Within SevenNet-0+D3(BJ) (machine-learned potential), a neutral zinc vacancy (site 3 of 3) in CdZn3O4 [P3m1, No. 156] (32-site supercell, all Δμ = 0 relative to the elemental phases) is found to have an energy of formation of 5.25 eV.

A neutral O vacancy in WO3 [Pm-3m] (32-atom cell, W-rich) was studied in TPSS (remark: doubtful: it includes the strain energy of another functional's geometry), where its energy of formation equals 0.53 eV.

A neutral nickel antisite on the aluminum site (next to 7 Al, 1 Ni and 3 Ru) in RuNiAl6 [P-6m2, No. 187] (32-site supercell, all Δμ = 0 relative to the elemental phases) was studied in PBE (remark: doubtful: it includes the strain energy of another functional's geometry), where its energy of formation equals -1.13 eV.

Within PBEsol, a neutral palladium vacancy (site 1 of 3) in ZrAl3-type Pd3Tl (32-atom host supercell, Pd-rich regime) is found to have an energy of formation of 1.08 eV.

Within PBEsol, a neutral sulfur antisite on the palladium site in a sheet of palladium disulfide (24-atom host supercell, S-rich regime) is found to have an energy of formation of 0.83 eV.

A neutral gallium vacancy (site 1 of 3) in In2Ga3AlN6 [P3m1, No. 156] (36-site supercell, all Δμ = 0 relative to the elemental phases) was studied in PBE, where its energy of formation equals 6.98 eV.

A neutral native boron interstitial in w-boron nitride [P6_3mc, No. 186] (36-atom host supercell, N-rich regime) was studied in BLYP (remark: doubtful: it includes the strain energy of another functional's geometry), where its energy of formation equals 15.11 eV.

A neutral native sulfur interstitial in Cu2ZnSnS2Se2 [Fmm2, No. 42] (32-site supercell, all Δμ = 0 relative to the elemental phases) was studied in r²SCAN+rVV10 (remark: doubtful: it includes the strain energy of another functional's geometry), where its energy of formation equals 1.88 eV.